Calculations on the aqueous cleavage of the Sc-O bond of ScF2(H2O)-OSc(OH)2(H2O) (a cluster model of Sc2O3) by HF2⁻ (3 further explicit waters, etchant at 1 mol/L, a path on which the metal first binds the new group) with r2SCAN-D4/SMD//B3LYP-D4 (remark: this method missed its lab check; includes the metal's uptake of water; the metal may hold too few waters; forms with a further bridge, which can be much lower, were left out) yield a G(INT3) − G(separated reactants) at 25 °C with the bond intact and a new non-water group bound to the metal of -118.6 kJ/mol, a G(TS4) − G(separated reactants) for Sc-O cleavage at 25 °C of -108.3 kJ/mol and a product-complex free energy at 25 °C, referenced to the free reactants of -131.0 kJ/mol. With ωB97M-V/C-PCM//B3LYP-D4, we obtain for the aqueous cleavage of the Si-O bond of SiF3-OTi(OH)3 (a cluster model of a silicate of Ti) by HF (3 further explicit waters, etchant at 1 mol/L, associative path) (remark: this method missed its lab check; includes the metal's uptake of water; the metal may hold too few waters; forms with a further bridge, which can be much lower, were left out) a ΔG(INT3, adduct) vs. separated reactants at 25 °C of -8.5 kJ/mol, a Gibbs free energy of the fourth intermediate (adduct) relative to the separated reactants at 25 °C of 4.1 kJ/mol, a free energy of TS5 (Si-O bond breaking) at 25 °C with respect to the separated reactants of 10.3 kJ/mol and a product-complex free energy at 25 °C, referenced to the free reactants of -8.6 kJ/mol. Calculations on the aqueous cleavage of the Si-N bond of Si(NH₂)F₂-NHSiH₃ (a cluster model of silicon nitride) by the HO₂⁻ anion with its O-O bond intact (microsolvated by 3 extra waters, 1 mol/L etchant, associative route) with ωB97M-V/C-PCM//B3LYP-D4 (remark: this method missed its lab check) yield a ΔG(INT3, adduct) vs. separated reactants at 25 °C of -40.7 kJ/mol, a Gibbs free energy of the fourth transition state (H transfer) relative to the separated reactants at 25 °C of -20.7 kJ/mol, a Gibbs free energy of the fourth intermediate (adduct) relative to the separated reactants at 25 °C of -30.5 kJ/mol, a free energy of TS5 (Si-N bond breaking) at 25 °C with respect to the separated reactants of -2.7 kJ/mol and a product-complex free energy at 25 °C, referenced to the free reactants of -52.4 kJ/mol. With ωB97M-V/C-PCM//B3LYP-D4, we obtain for W–O bond cleavage in WO₂(OH)-OWO₂OH (a cluster model of WO₃) by HF₂⁻ in aqueous solution (4 additional explicit H₂O, etchant at 1 mol L⁻¹, path starting with binding of the new group at the metal center) (remark: this method missed its lab check; includes the metal's uptake of water; the metal may hold too few waters; forms with a further bridge, which can be much lower, were left out) a G(INT3) − G(separated reactants) at 25 °C with the bond intact and a new non-water group bound to the metal of -141.7 kJ/mol, a G(TS4) − G(separated reactants) for W-O cleavage at 25 °C of -113.9 kJ/mol and a product-complex free energy at 25 °C, referenced to the free reactants of -128.2 kJ/mol.